Formula	System	Method	Remark	Energy of the heaped or upright form less the flat-lying form [eV]
4-atom Rh cluster on the bare m-WO3(001) surface	not reacted with the substrate	rev-vdW-DF2	the same calculation in r2SCAN+rVV10 missed its lab check	0.19